DFT results

Formula  Space group  Case  Theory  Result
Cr4GeS8  F-43m  at 300 K  r²SCAN  lattice thermal conductivity 13 W/(m K); isotopically pure lattice thermal conductivity 13 W/(m K); lattice thermal conductivity in 100 nm grains 6.0 W/(m K); lattice thermal diffusivity 6.7 mm²/s; isochoric heat capacity 1.97 MJ/(m³ K); heat capacity weighted anharmonic linewidth percent of frequency 0.56
ScSnNbO₆  P4₂nm, No. 102  p-type conduction  r2SCAN + spin-orbit coupling  Seebeck coefficient at 600 K (doping 1e+18 per cm³) 662 μV/K; Seebeck coefficient at 600 K (doping 1e+19 per cm³) 464 μV/K; Seebeck coefficient at 600 K (doping 1e+20 per cm³) 270 μV/K; Seebeck coefficient at 600 K (doping 1e+21 per cm³) 101 μV/K